Sb4SSe3I4 [Pm, #6], neutral Sb monovacancy (site 2 of 4), 24 atoms per supercell, pure elements as reference by SevenNet-0+D3(BJ) (machine-learned potential) => energy of formation 1.64 eV
LiPd7 [Fm-3m, #225], neutral Pd monovacancy (next to 2 Li and 10 Pd), 32-atom simulation cell, Pd-rich chemical potentials by r2SCAN meta-GGA => energy of formation 1.26 eV
TaNbC2 [P3m1], neutral Ta vacancy, 36-atom cell, from the pure elements by DFT (PBE) => energy of formation 4.81 eV
In2Ga2SSe3 [P3m1, #156], neutral Ga monovacancy (site 2 of 2), 32 atoms per supercell, pure elements as reference by PBE+D3(BJ) => energy of formation 2.36 eV
Sn2GeSi [P3m1], neutral Sn-on-Ge antisite (next to 1 Si and 3 Sn), 32-atom cell, from the pure elements by DFT (PBE) (remark: doubtful: it includes the strain energy of another functional's geometry) => energy of formation 0.43 eV
InN [F-43m], neutral Cu interstitial, 32-atom cell, N-rich by MACE-MPA-0 (machine-learned potential) => energy of formation 2.49 eV
coesite (SiO2), neutral O monovacancy (site 5 of 5), 24-atom simulation cell, O-rich chemical potentials by r2SCAN meta-GGA => energy of formation 5.87 eV
SiC [P63/mmc, #194], neutral Si antisite on the C site, 36-atom simulation cell, Si-rich chemical potentials by revPBE (remark: doubtful: it includes the strain energy of another functional's geometry) => energy of formation 6.33 eV
TiZnTe4 [P2/m], neutral Te vacancy (4-fold site), 24-atom cell, from the pure elements by PET-OMAD-S (machine-learned potential) => energy of formation 0.97 eV
Zn3SeTe2 [Cmc21, #36], neutral Zn monovacancy (site 1 of 3), 24 atoms per supercell, pure elements as reference by SevenNet-l3i5 (machine-learned potential) => energy of formation 1.73 eV
Sr4Se3S [Pm-3m], neutral S vacancy, 32-atom cell, from the pure elements by PET-OMat-S (machine-learned potential) => energy of formation 4.66 eV
LaYAl2O6 [R32, #155], neutral Al monovacancy, 40 atoms per supercell, pure elements as reference by MACE-MPA-0+D3(BJ) (machine-learned potential) => energy of formation 11.75 eV
SnSi5C6 [Cm, #8], neutral C monovacancy (site 3 of 6), 36 atoms per supercell, pure elements as reference by revPBE (remark: doubtful: it includes the strain energy of another functional's geometry) => energy of formation 4.08 eV
SnSi5 [P31m, #157], neutral Si monovacancy (site 5 of 5), 36-atom simulation cell, Si-rich chemical potentials by DFT (PBE) => energy of formation 3.19 eV
FePtNi [Cm, #8], neutral interstitial C atom, 36 atoms per supercell, pure elements as reference by r2SCAN meta-GGA (remark: doubtful: it includes the strain energy of another functional's geometry) => energy of formation 1.01 eV
BaSr2Ti3O9 [Cmmm, #65], neutral O monovacancy (site 2 of 4), 30 atoms per supercell, pure elements as reference by DFT (PBE) => energy of formation 5.19 eV
W2MoN3 [P3m1, #156], neutral N monovacancy (site 5 of 6), 48 atoms per supercell, pure elements as reference by PET-OMat-S (machine-learned potential) => energy of formation 1.55 eV
Ba2ZrTiO6 [Fm-3m], neutral Ba vacancy, 40-atom cell, from the pure elements by DFT (PBE) (remark: doubtful: it includes the strain energy of another functional's geometry) => energy of formation 8.33 eV
BiSb3S2Te4 [Cm, #8], neutral S monovacancy (next to 3 Sb), 30 atoms per supercell, pure elements as reference by r2SCAN+D4 (remark: doubtful: it includes the strain energy of another functional's geometry) => energy of formation 1.46 eV
SnSi5Ge6 [Pm, #6], neutral Si monovacancy (site 2 of 5), 24 atoms per supercell, pure elements as reference by AM05 (remark: doubtful: it includes the strain energy of another functional's geometry) => energy of formation 2.17 eV
wurtzite ZnO [P63mc, #186], neutral O monovacancy, 36-atom simulation cell, Zn-rich chemical potentials by PET-OMat-S+D3(BJ) (machine-learned potential) => energy of formation 0.91 eV
MoPt2 [Immm, #71], neutral Mo monovacancy, 27-atom simulation cell, Pt-rich chemical potentials by r2SCAN meta-GGA => energy of formation 1.38 eV
ordered Sn0.25Ge0.125Si0.625 [Cm, #8], neutral Si monovacancy (site 3 of 3), 32 atoms per supercell, pure elements as reference by AM05 (remark: doubtful: it includes the strain energy of another functional's geometry) => energy of formation 2.03 eV
Cu2GeSe3 [Cc, #9], neutral Cu antisite on the Ge site, 36 atoms per supercell, pure elements as reference by r2SCAN meta-GGA => energy of formation 0.20 eV